First-principles data

Calculations on the reaction Zr(SCH3)* + 3 F* → Zr vacancy + ZrF3(SCH3)(g) at a top Zr atom (originally bonded to 6 F; already out on the surface, 6.4 Å from its lattice site) on fluorine-terminated m-ZrO₂(-111) with a F surface density of 18.0 nm⁻² (on a reconstructed surface, cell area 1.33 nm²) with r2SCAN+rVV10 (remark: not checked against measurements; the surface has many rebuilt forms, and lower ones may exist; the surface is metastable, as it has a lower form) yield a desorption energy (E_des) of the etch product of 2.72 eV.
Calculations on the reaction Al(NH2)* + 2 F* → AlF2(NH2)(g) at the added Al atom (originally bonded to 5 F) on α-AlF₃(01-12) plus one AlF₃ unit (1.92 nm² supercell) with rev-vdW-DF2//r2SCAN+rVV10 (remark: not checked against measurements) yield a desorption energy (E_des) of the etch product of 3.39 eV.